DFT results

Task: estimate the transition-state theory on r²SCAN+rVV10 result for a single Sb adatom on Al(111) (remark: this method missed its lab check on barriers).
Answer: rate per path of hopping in the easiest direction (25 °C) 5.1e+08 s⁻¹, rate per path of hopping in the easiest direction (100 °C) 2.7e+09 s⁻¹, rate per path of hopping in the easiest direction (250 °C) 1.8e+10 s⁻¹ and rate per path of hopping in the easiest direction (400 °C) 5.2e+10 s⁻¹